Q: What does LDA give for gallium at the germanium position in CuTiGe [#139] (site fraction 1/18) (remark: doubtful: it includes the strain energy of another functional's geometry)?
A: The substitution energy E_sub is 0.46 eV.

Task: estimate the r2SCAN result for lithium at the bismuth position in rhombohedral perovskite BiAlO3 (site fraction 1/8).
Answer: substitution energy E_sub 1.66 eV